Calculated properties

Calculations on a neutral N vacancy (VN) (next to 4 Hf and 2 Ti) in ordered Hf₁.₅Ti₀.₅N (space group #38) (calculated in a cell of 24 atoms) with DFT (r2SCAN) yield a DOS near EF (about ±0.4 eV) of 0.480 states/eV per atom.

With HSE12s+SOC, we obtain for a (100)-oriented film of MnTa₂W (thickness ≈ 9 Å, indexed as {110} in the underlying cubic cell, Fe substituted for the outermost Mn) an electron work function of 4.8 eV.

With DFT-PBEsol, we obtain for the Al₃Cu₈(100) surface (space group #12) (8.0 Å thick film) (remark: doubtful) a DOS near EF (about ±0.2 eV) of 0.361 states/eV per atom.

Calculations on the FeRuSnZr(110) surface (space group #216) (4.4 Å thick film) with DFT (r2SCAN) yield an electron work function of 3.8 eV.